DFT results

crystal  space group  system  method  remark  calculated smallest direct gap [eV]
LiAlSi(001) surface  P4/nmm, no. 129  6.6 Å film  r²SCAN+D3(BJ)  doubtful: the gap is so narrow that the bands may be crossed or inverted  0.203